Formula; Case; Method; Remark; Mean Bader charge of Ca [e]; Mean Bader charge of Zr [e]; Mean Bader charge of Hf [e]; Mean Bader charge of O [e]
t-Hf0.25Zr0.75O2:Ca (P42/nmc) with 6.25% Ca on the cation sublattice and 3.12% charge-compensating V_O on the O sublattice; zero stress, one Zr23Hf7Ca2O62 special quasirandom structure (SQS); r2SCAN+rVV10; the tetragonal cell is distorted, and is tetragonal only on average; 1.60; 2.69; 2.72; -1.36